Calculated properties

Q: What does PW6B95-D3(BJ)//ωB97X-D3(BJ) give for gas-phase GeH4 activation by Rh(CH2CHCH2)(CO)2 through oxidative addition to yield RhH(CH2CHCH2)(GeH3)(CO)2 (remark: the same calculation in ωB97M-V missed its lab check on transition metals' reaction enthalpies; a species has a lower, rearranged form)?
A: The reaction enthalpy at 298 K is -8.8 kJ/mol.

Task: estimate the PBE0-D3(BJ)//ωB97X-D3(BJ) result for the gas-phase ligand exchange Al(C2H5)(CH3)Cl + Zn(C2H5)2 → Al(C2H5)2Cl + Zn(C2H5)(CH3) (remark: not checked against measurements).
Answer: reaction enthalpy at 298 K -2.9 kJ/mol